First-principles data

rev-vdW-DF2 predicts that the band of the bend of OH bonded to Hf and Si (one mode per cell) at the reacting site before the step O-HfCl3* + H2 → O-HfHCl2* + HCl (earlier: HfCl4 binds at O-H and loses Cl as HCl) on OH-terminated α-cristobalite SiO2(101) with 4.9 single Si-OH groups per nm² (1.6 nm² cell) (remark: such values missed their lab check in r2SCAN+rVV10) has an ω_harm of 1123 cm⁻¹.